crystal; case; theory; remark; result
SiH2(NHtBu)2 adsorbed on 4H-SiC(0001), with one H on each top Si atom; coverage 0.64 per nm², intact; ωB97M-V//r2SCAN+rVV10; not checked against measurements; adsorption energy (negative if bound) -0.64 eV
EtOH adsorbed on fluorinated bixbyite In2O3(111), with 10.1 F per nm²; molecular adsorption, coverage 0.56 nm⁻²; HSE06-D3//r2SCAN+rVV10; "not checked against measurements; one of several forms of this termination; a bond of the surface opens"; adsorption energy (negative if bound) -1.48 eV
Ti(NMe2)4 adsorbed on Si(110), with one H on each top Si atom; molecular adsorption, coverage 0.80 nm⁻²; RPBE-D3//r2SCAN+rVV10; not checked against measurements; adsorption energy (negative if bound) -0.54 eV
Ir(CH2CHCH2)3 on NH-precovered Ir(211) (7.7 NH/nm²); A = 1.82 nm²; optB88-vdW//rev-vdW-DF2; the same calculation in rev-vdW-DF2 missed its lab check on clean surfaces; "adsorption energy (negative if bound) -1.73 eV; change in adsorption energy from the clean surface (positive if weaker) 3.60 eV"